Compound; Space group; Case; Method; Remark; Highest zone-center phonon [cm⁻¹]
LiBr (lithium bromide); -; nanosheet, +3.2% equibiaxial in-plane strain; PBEsol; without LO-TO splitting; 331
Al3PAsSb; P3m1; +1.5% shear strain between [0001] and [11-20]; r2SCAN; without LO-TO splitting; 433
orthorhombic NiPtCu2; Cmmm, #65; -; EAM (force field); without LO-TO splitting; 285
HfWC; P3m1; -; PET-OMat-S (machine-learned potential); without LO-TO splitting; 634
alpha-cesium lead iodide; -; -; PET-OMAD-S+D3(BJ) (machine-learned potential); without LO-TO splitting; 97
MgCu2SnTe4; I-4; -; PET-MAD-S 1.6 (machine-learned potential); without LO-TO splitting; 257
tetragonal HfTiO4 (hafnium titanate); I-4m2, #119; under biaxial strain of -2.4% in the (001) plane, other dimensions fixed; PBEsol; without LO-TO splitting; 758
trigonal Sn2K2CS; P3m1, #156; -; PET-MAD-S 1.6 (machine-learned potential); without LO-TO splitting; 472